Simulation summary

compound	symmetry	method	result
rhombohedral HgSiF6	R-3, #148	r2SCAN	Si–F nearest-neighbor distance 1.69 Å; Hg–F nearest-neighbor distance 2.32 Å
SbAsTe3	C2/m	r2SCAN+rVV10	As–Te nearest-neighbor distance 2.66 Å; Sb–Te nearest-neighbor distance 2.97 Å
BaBeP2O7	P-1	r2SCAN	P–O nearest-neighbor distance 1.49 Å; Be–O nearest-neighbor distance 1.61 Å; Ba–O nearest-neighbor distance 2.72 Å
monoclinic SrRh3As2	C2/m, #12	r2SCAN	Rh–As nearest-neighbor distance 2.38 Å; Sr–As nearest-neighbor distance 3.08 Å
monoclinic Tl2ZrBr2Cl4	C2/m, #12	r2SCAN+rVV10	Zr–Cl nearest-neighbor distance 2.46 Å; Zr–Br nearest-neighbor distance 2.64 Å; Tl–Cl nearest-neighbor distance 3.34 Å
monoclinic Rb2VSe5	C2, #5	r2SCAN+rVV10	V–Se nearest-neighbor distance 2.25 Å; Se–Se nearest-neighbor distance 2.43 Å; Rb–Se nearest-neighbor distance 3.39 Å
monoclinic LaRuO4F	C2/m, #12	r2SCAN	Ru–O nearest-neighbor distance 1.73 Å; La–F nearest-neighbor distance 2.33 Å
orthorhombic BaPd2Zn	Pmmn, #59	r2SCAN	Pd–Zn nearest-neighbor distance 2.59 Å; Ba–Pd nearest-neighbor distance 3.24 Å
Nb6GaSn	Pm-3	r2SCAN	Nb–Nb nearest-neighbor distance 2.55 Å; Nb–Ga nearest-neighbor distance 2.91 Å; Nb–Sn nearest-neighbor distance 2.94 Å
cubic Rb2KScH6	Fm-3m, #225	r2SCAN	Sc–H nearest-neighbor distance 1.99 Å; K–H nearest-neighbor distance 2.57 Å; Rb–H nearest-neighbor distance 3.24 Å
tetragonal Co4NiIn5	P4/mmm, #123	r2SCAN	Co–In nearest-neighbor distance 2.69 Å; Ni–In nearest-neighbor distance 2.70 Å
trigonal NaScSnBr6	P-31c, #163	r2SCAN+rVV10	Sc–Br nearest-neighbor distance 2.66 Å; Na–Br nearest-neighbor distance 2.88 Å; Sn–Br nearest-neighbor distance 2.97 Å
tetragonal Na2Tl2OBr2	I4/mmm, #139	r2SCAN+rVV10	Na–O nearest-neighbor distance 2.35 Å; Tl–O nearest-neighbor distance 2.42 Å; Na–Br nearest-neighbor distance 3.05 Å
CoCrSe3	Cmc21	r2SCAN	Co–Se nearest-neighbor distance 2.48 Å; Cr–Se nearest-neighbor distance 2.49 Å
tetragonal BaBiTe2F	P4/nmm, #129	r2SCAN+rVV10	Ba–F nearest-neighbor distance 2.66 Å; Bi–Te nearest-neighbor distance 2.84 Å
hexagonal HfTiBiAs	P-6m2, #187	r2SCAN	Ti–As nearest-neighbor distance 2.56 Å; Hf–As nearest-neighbor distance 2.65 Å; Ti–Bi nearest-neighbor distance 2.92 Å; Hf–Bi nearest-neighbor distance 2.99 Å
monoclinic CsK2CrCl8	P2/m, #10	r2SCAN+U+rVV10	Cr–Cl nearest-neighbor distance 2.32 Å; Cl–Cl nearest-neighbor distance 2.61 Å; K–Cl nearest-neighbor distance 3.10 Å; Cs–Cl nearest-neighbor distance 3.58 Å
Rb3Au3Sb2	R-3m	r2SCAN+rVV10	Au–Sb nearest-neighbor distance 2.67 Å; Rb–Rb nearest-neighbor distance 3.49 Å; Rb–Sb nearest-neighbor distance 3.59 Å
HfZr3Nb	P-1	r2SCAN	Nb–Nb nearest-neighbor distance 2.69 Å; Zr–Nb nearest-neighbor distance 2.92 Å; Hf–Hf nearest-neighbor distance 3.00 Å; Zr–Zr nearest-neighbor distance 3.00 Å
monoclinic La5Pt5Au2	C2/m, #12	r2SCAN	Pt–Pt nearest-neighbor distance 2.72 Å; Pt–Au nearest-neighbor distance 2.77 Å; La–Pt nearest-neighbor distance 2.99 Å
rhombohedral K6PaO6	R-3, #148	r2SCAN	Pa–O nearest-neighbor distance 2.18 Å; K–O nearest-neighbor distance 2.64 Å
triclinic C14H11ClO2	P-1, #2	r2SCAN+rVV10	H–O nearest-neighbor distance 1.00 Å; C–H nearest-neighbor distance 1.08 Å; C–O nearest-neighbor distance 1.25 Å; C–C nearest-neighbor distance 1.38 Å; C–Cl nearest-neighbor distance 1.73 Å
tetragonal Ti2FeNiPt2Al2	P-4m2, #115	r2SCAN	Ni–Al nearest-neighbor distance 2.62 Å; Pt–Al nearest-neighbor distance 2.62 Å; Ti–Fe nearest-neighbor distance 2.62 Å; Ti–Pt nearest-neighbor distance 2.62 Å
orthorhombic Lu2Mo3O12	-	r2SCAN	Mo–O nearest-neighbor distance 1.76 Å; Lu–O nearest-neighbor distance 2.18 Å